Relaxed structures from a DFT study of one impact of a neutral 25 eV He atom on bare W(100); incident along the normal, on a line that passes 1.63 Å from W at the top and 1.06 Å from W 1.5 Å below the top

They can include metastable forms, forms that only their symmetry keeps from distorting, and reference structures, such as a clean host or a free molecule. Many lattices were held, and may come from another functional. Learned potentials proposed many of the starting structures, and made any amorphous part.

A slab after an impact (1 He and 64 W atoms), relaxed in r2SCAN with the first 8 atoms held:
65
Lattice="0 8.9415 0 -8.9415 -4.4708 0 0 0 25.1" pbc="T T F"
W -4.471 -2.235 2
W -6.706 0 2
W -2.235 0 2
W -4.471 2.235 2
W 0 2.235 2
W -6.706 4.471 2
W -2.235 4.471 2
W 0 6.706 2
W -4.566 4.39 3.299
W -2.138 6.789 3.296
W -8.926 -4.453 3.424
W -6.714 -2.232 3.398
W -8.934 -0.004 3.398
W -4.466 0.007 3.399
W -6.721 2.217 3.424
W -2.24 2.228 3.399
He -3.342 5.592 4.448
W -8.926 -2.245 5.068
W -4.568 -2.131 5.121
W -6.722 0.008 5.068
W -2.233 -0.002 5.065
W -4.474 2.235 5.065
W -2.139 4.364 5.121
W -6.701 4.47 5.068
W -0.006 6.705 5.068
W -6.718 -2.231 6.626
W -8.93 -0.007 6.626
W -4.472 0.018 6.625
W -6.71 2.235 6.614
W -2.235 2.215 6.625
W -8.939 4.47 6.614
W -4.48 4.457 6.633
W -2.226 6.719 6.635
W -6.704 0.001 8.235
W -2.239 -0.006 8.238
W -8.938 2.233 8.231
W -4.469 2.24 8.237
W -0.004 2.232 8.235
W -6.712 4.47 8.231
W -2.237 4.473 8.243
W -4.47 6.701 8.242
W -6.707 -2.222 9.793
W -4.47 -0.014 9.79
W -2.237 2.248 9.791
W -6.709 2.253 9.791
W -4.47 4.457 9.79
W 0 4.455 9.794
W -2.237 6.718 9.79
W 0 8.922 9.791
W -8.94 -2.274 11.396
W -6.709 0.037 11.393
W -2.242 0.04 11.398
W -4.466 2.194 11.398
W -6.708 4.508 11.392
W -2.24 4.509 11.401
W -4.467 6.667 11.399
W -0.001 6.668 11.393
W -6.723 -1.957 12.888
W -8.917 -0.277 12.888
W -4.467 -0.279 12.888
W -6.73 2.507 12.882
W -2.242 2.513 12.888
W -8.922 4.198 12.883
W -4.475 4.186 12.885
W -2.237 6.991 12.885
